Simulation summary

Calculations on Va_O-N_O in cubic yttrium(III) oxide (charge state 0, C1 symmetry) with RPBE at r2SCAN's lattice yield an interatomic distance d_N–Y from the defect N, averaged over 4 adjacent Y atoms of 2.244 angstrom.